DFT results

Sc4N (Cmce)
functional: SevenNet-0 (machine-learned potential)
remark: doubtful: it relaxed to a cell whose proportions differ from the given one's by over 8%
E_form: -0.84 eV atom⁻¹

In5BP2As4 (P4mm)
functional: TM
remark: doubtful: it includes the strain energy of another functional's geometry
E_form: 0.18 eV atom⁻¹

Sn2CoSi2 (C2/m)
functional: DFT (r2SCAN)
E_form: 0.20 eV atom⁻¹

In2Ni2Au7 (Immm)
functional: optB88-vdW
remark: doubtful: it includes the strain energy of another functional's geometry
E_form: 0.05 eV atom⁻¹

CaV2O6 (calcium metavanadate) (P-31m)
functional: DFT (r2SCAN)
E_form: -2.77 eV atom⁻¹
measured: CaV2O6 (C2/m): formation enthalpy -2329.3 kJ/mol (single crystal, 298 K)

Nb2ScO6 (P2_1)
functional: MACE-MPA-0 (machine-learned potential)
E_form: -2.97 eV atom⁻¹

WCu2Se5 (C2/m)
functional: DFT (r2SCAN)
E_form: -0.11 eV atom⁻¹

W2Sc2BC2 (P1)
functional: DFT (PBEsol)
E_form: -0.38 eV atom⁻¹

TiCs2Br4I2 (Immm)
functional: PET-OMat-S (machine-learned potential)
E_form: -1.54 eV atom⁻¹

W2Si3Ge (Amm2)
functional: BEEF-vdW
remark: doubtful: it includes the strain energy of another functional's geometry
E_form: 0.08 eV atom⁻¹

Li2Sn3PbTe6 (C2/m)
functional: vdW-DF-cx
remark: doubtful: it includes the strain energy of another functional's geometry
E_form: -0.47 eV atom⁻¹

Hf4NbSe5Te5 (P3m1)
functional: rev-vdW-DF2
E_form: -0.97 eV atom⁻¹

Mn3Si (Pm-3m)
functional: DFT (PBEsol)
E_form: -0.26 eV atom⁻¹
measured: Mn3Si (Fm-3m): formation enthalpy -114 kJ/mol (298 K)

Ti2ZrHfAs2 (Cmcm)
functional: AM05
remark: doubtful: it includes the strain energy of another functional's geometry
E_form: -1.01 eV atom⁻¹

Ti3HfS8 (C2/m)
functional: DFT (LDA)
remark: doubtful: it includes the strain energy of another functional's geometry
E_form: -1.41 eV atom⁻¹

InAlPBi (P3m1)
functional: DFT (r2SCAN)
E_form: -0.20 eV atom⁻¹

GaAlRu4La4 (C2)
functional: WC
remark: doubtful: it includes the strain energy of another functional's geometry
E_form: -0.38 eV atom⁻¹

CoRuNb (P6_3/mmc)
functional: DFT (PBEsol)
E_form: -0.24 eV atom⁻¹

MgCaRb2Sb2 (P-4m2)
functional: DFT (PBEsol)
E_form: -0.69 eV atom⁻¹

InAg2H5 (Cmcm)
functional: DFT (r2SCAN)
remark: doubtful: it includes the strain energy of another functional's geometry
E_form: 0.37 eV atom⁻¹

AuRuTi4 (P4/mmm)
functional: DFT (PBEsol)
E_form: -0.44 eV atom⁻¹

Cu2MgCa2 (Immm)
functional: DFT (r2SCAN)
E_form: -0.10 eV atom⁻¹

SnSc6GeTe4 (C2/m)
functional: AM05
remark: doubtful: it includes the strain energy of another functional's geometry
E_form: -1.03 eV atom⁻¹

Bi2SnSr2 (Immm)
functional: vdW-DF3-opt1
remark: doubtful: it includes the strain energy of another functional's geometry
E_form: -0.73 eV atom⁻¹